crystal & space group & system & functional & remark & result & expt. \\
\hline
TiO2-II & Pbcn & (110) surface, 7.0 Å film & vdW-DF-C09 & - & electron affinity 4.48 eV & TiO2 (phase not stated): electron affinity 4.8 eV (single crystal, (110) face, derived from measured work function minus bulk Fermi level depth, UPS and conductivity) \\
Mn2Co21B6 & Fm-3m & Al incorporated on the B sublattice, 1 out of 6 & PBEsol & - & electronic DOS in a window of about ±0.4 eV centered on the Fermi energy 1.196 states/eV per atom; spin polarization P close to the Fermi level -24.44 %; net spin magnetic moment per cell 26.08 Bohr magnetons; largest atomic spin magnetic moment 2.452 Bohr magnetons & - \\
CaZrO3 & - & (010) film, about 10 Å thick (on the ordered crystal's own axes), with Mg for the outermost Ca & r2SCAN & - & electron affinity 1.98 eV & - \\
dilithium cyanamide (Li2CN2) & I4/mmm & (100)-oriented surface, 3.7 Å thin film & LDA & doubtful: it includes the strain energy of another functional's geometry & surface energy per unit area 0.44 J/m² & - \\